Crystal  Space group  Case  Functional  Remark  Result
4H-silicon carbide  -  Si-on-C antisite adjacent to F in an interstitial position, at a hexagonal (h) C lattice site, total spin moment 1 μB in the 0 charge state and 0 μB in the -1 charge state  DD-r²SCAN  one charge is never the lowest (negative U); such values missed their lab check  photon energy of vertical emission on electron capture at charge 0, if radiative 1.44 eV; vertical electron photoionization energy of the defect in charge state -1 2.75 eV; vertical PL energy, valence band hole captured by the defect at q = -1 0.75 eV; vertical photoionization energy for hole emission from charge state 0 2.07 eV
monoclinic HfO2  P21/c  Ba on Hf's site next to Ta on Hf's site, net spin 0 μB at charge +1 and 1 μB at charge 0  r2SCAN meta-GGA  one charge is never the lowest (negative U); such energies were too low in their lab check  photon energy of vertical emission on electron capture at charge +1, if radiative 0.41 eV